{"formula": "YOI", "sg": "Pnma", "xc": "r²SCAN+rVV10", "crystallographic density Dx [g/cm^3]": 5.47, "energy relative to competing phases [meV per atom]": 131, "atomization energy per atom [eV/atom]": 5.80}